First-principles data

When the gas-phase reaction MoOF4 + SiH3NHSiH3 → MoO(N(SiH3)2)F3 + HF (second reactant: a molecular model of an imide bridge; surface modeled: silicon nitride) is calculated with PW6B95-D3(BJ)//ωB97X-D3(BJ) (remark: not checked against measurements), the reaction enthalpy at 298 K is 23.8 kJ/mol. When P at the coincidence interface of Ir(111) with Ta-terminated WC-type TaN(0001) (substituting for Ir 1.3 Å from the interface plane, one solute atom per 1.02 nm², matched at 16:13 surface cells, rotated by 13.9°, TaN strained by 2.7% and 2.7%) is calculated with r²SCAN (remark: not checked against measurements; an idealized interface, with no sites tried inside the TaN), the segregation energy from a substitutional site in bulk Ir (negative if bound) is -1.22 eV. We ran HSE06 ΔSCF on r²SCAN+rVV10 geometries on a surface Zn atom (bonded to 4 O; 1.1 Å below the adsorbate-free surface's top heavy atom) beside intact adsorbed TiCl4 on amorphous InGaZnO4 with 6.9 OH per nm² (coverage 0.86 per nm²) (remark: its lab check passed, but had no case like this; one small patch, and a learned potential made the glass; the surface is metastable, as it has a lower form; a bond of the surface opens) and found that its core-level Zn 2p3/2 binding-energy shift (relative to the substrate's own line) is 0.95 eV. When CH2CHOH on W(110) is calculated with RPBE//rev-vdW-DF2 (remark: the same calculation in rev-vdW-DF2 missed its lab check), the adsorption energy (negative if bound) is -0.96 eV and the formation energy (against CH4(g), H2O(g) and H2(g)) is 2.20 eV.